First-principles data

| Compound | Symmetry | System | Theory | Remark | Result |
|---|---|---|---|---|---|
| fluorinated ZnO(101̄0) (wurtzite) with F at 11.9 per nm² | - | surface Zn atom (bonded to 2 F and O, and to Cl of the adsorbate; 1.2 Å below the adsorbate-free surface's top heavy atom) beside reacted ZrCl4 (split into Cl3F2Zr (with F2 from the slab, on O and Zn) and Cl (on Zn)), θ = 0.75 nm⁻² | r2SCAN on r2SCAN+rVV10 geometries | the surface is metastable, as it has a lower form; other products may be lower | Bader charge of Zn (ground state) 1.39 e; Bader charge of Zn (with the core hole, counting its charge) 1.98 e |
| zinc-blende ZnS | F4̄3m | Na_{Zn}-V_{Zn} pair, charge -1, atom: Zn with 4 S at 2.30 to 2.41 Å and 1 Na at 2.97 Å, 3.0 Å from the defect | r2SCAN | - | Bader charge of Zn (ground state) 0.90 e; change in the Bader charge of Zn (from the perfect crystal) -0.04 e |
| Zn atom inserted into amorphous Ru₅₀Ta₅₀ | - | largest-void insertion with ionic relaxation, mean of the per-site values | r2SCAN | a learned potential made the glass | Bader charge of Zn (at the easiest hop's saddle) -0.22 e; Bader volume of Zn (at the easiest hop's saddle) 13.6 Å³; magnetic moment of Zn (at the easiest hop's saddle) 0 μB; distance from Zn to its nearest atom (at the easiest hop's saddle) 2.43 Å |